## Zr5CN4 (I4/mmm)
DFT-LDA results
density of states within about 0.2 eV of the Fermi energy: 0.303 states/eV per atom

## ordered GaSe0.5S0.5 (P-3m1), 2D sheet, 4 layers
HSE06@PBE results
computed Eg: 2.23 eV

## WSTe (R3m), 2D sheet, 1 layer
r²SCAN+rVV10 results
computed Eg: 1.47 eV

## SnZnTe2 (R3m)
PBE0@PBE results
computed Eg: 0.78 eV

## VPtNi (Imm2), (100) face, 6.6 Å film
DFT (PBEsol) results
WF: 4.68 eV

## ZrSnTe4 (P2/m), neutral Sn interstitial, 24-atom cell, from the pure elements
PBE+D3(BJ) results
formation energy E_f: -0.24 eV

## W4As3Te2I3 (Pm), 2D sheet, 2 layers
PBE+D3(BJ) results
cleaving energy: 0.61 J m⁻²

## BiSb3SeTe5 (Cm), (010) face, 4.3 Å film
revPBE results
remark: doubtful: it includes the strain energy of another functional's geometry
γ_surf: 0.08 J m⁻²

## BAl2P2As (Imm2), (100) face, 3.7 Å film
DFT (PBE) results
EA: 3.83 eV

## ZnSc2N2F2 (F-43m)
DFT (PBE) results
ρ_calc: 3.918 g/cm^3
⟨dNN⟩: 2.074 Å
lattice parameter a: 9.087 Å
mean separation ⟨d⟩ between zinc and its 4 closest neighbors: 2.105 Å

## titanium(III) nitride
WC results
density of states within about 0.2 eV of the Fermi energy: 0.423 states/eV per atom
Fermi-surface average of vF: 7.058 10⁵ m/s

## BiSbTe3 (C2/m), 2D sheet, 2 layers
r²SCAN+D3(BJ) results
electron band mass: 0.10 mₑ

## LiBiCl2Br2 (Cmmm), 2D sheet, 5 layers
PBE+D3(BJ) results
⟨dNN⟩: 2.676 Å
vertical height h between the lowest and highest atoms: 23.97 Å
mean interlayer spacing ⟨d⟩: 4.959 Å

## Cr2SbTe (P-6m2), (11-20) surface, 8.0 Å film
r2SCAN meta-GGA results
density of states within about 0.2 eV of the Fermi energy: 0.368 states/eV per atom
spin polarization ratio near the Fermi energy: 91.60 %
maximum site-projected spin moment: 3.749 Bohr magnetons

## Ga2CO (P3m1)
DFT (PBEsol) results
ΔEf: -0.50 eV per atom

## TiPS3 (R-3), 2D sheet, 1 layer
optB86b-vdW results
computed Eg: 0.00 eV

## Ti3NbAl2C2 (P3m1)
DFT (PBEsol) results
density of states within about 0.4 eV of the Fermi energy: 0.370 states/eV per atom

## AgTaS3 (Cmcm), Nb on the Ta site, 1 in 6
r2SCAN meta-GGA results
lattice parameter a: 3.388 Å
lattice constant b: 14.13 Å
lattice parameter c: 7.784 Å
⟨dNN⟩ (dopant site, 8-fold coordination): 2.572 Å
ΔV_atom/V_atom: 0.045 %

## WS2, sheet
DFT (PBEsol) results
EA: 3.95 eV

## Y2ScAlN4 (P2/m), neutral Al on the Y site (site 2 of 2), 32-atom cell, from the pure elements
DFT (PBEsol) results
formation energy E_f: 1.62 eV

## B2CS (R3m)
HSE06@PBE results
computed Eg: 1.85 eV

## Pb3S2Se (P-3m1), (11-20) face, 4.3 Å film
DFT (PBE) results
γ_surf: 0.17 J m⁻²

## Mg4PbP2As2 (P4/mmm), neutral P monovacancy, 36-atom cell, from the pure elements
DFT (PBEsol) results
remark: doubtful: the cells may differ in a second way, such as a distortion that only some of them made, so their differences needn't come from the stated change
formation energy E_f: -0.90 eV

## HgZnSeTe (P3m1)
Stillinger-Weber (force field) results
lowest optical phonon frequency at Γ (imaginary shown as negative): 56.52 cm⁻¹

## TlAlBr4 (C2/m)
rev-vdW-DF2 results
mean interlayer spacing ⟨d⟩: 5.702 Å

## GaAlNAs (P3m1), C on the As site, 25% C
DFT (PBE) results
density of states within about 0.4 eV of the Fermi energy: 0.148 states/eV per atom

## RuIr (P-3m1)
DFT (PBE) results
remark: doubtful: it includes the strain energy of another functional's geometry
ΔEf: -0.01 eV per atom

## aluminium arsenide
DFT (PBE) results
polycrystalline longitudinal sound velocity: 5.789 km/s
S-wave velocity of the polycrystalline material: 3.328 km/s
elastic Debye temperature θD: 383.9 K
lab value: longitudinal speed of sound 5.7 km/s (approximate, derived from GaAs/AlAs superlattice line frequencies with elastic model, along growth axis, Raman folded acoustic phonons), Debye temperature 416 K (single crystal)

## MgCdHgTe3 (Imm2), (010) surface, 6.9 Å film
DFT (PBEsol) results
computed Eg: 1.35 eV

## orthorhombic zinc silicon nitride, (100) face, 7.9 Å film
DFT (PBE) results
E_vac − E_VBM: 5.51 eV

## NbMoS2Se2 (P-6m2), neutral S monovacancy, 24-atom cell, from the pure elements
r²SCAN+D3(BJ) results
formation energy E_f: 2.75 eV

## gallium monoarsenide, (110) face, 8.0 Å film
r2SCAN meta-GGA results
EA: 3.92 eV
lab value: electron affinity 4.07 eV (single crystal, (110) face, photoelectric threshold minus gap)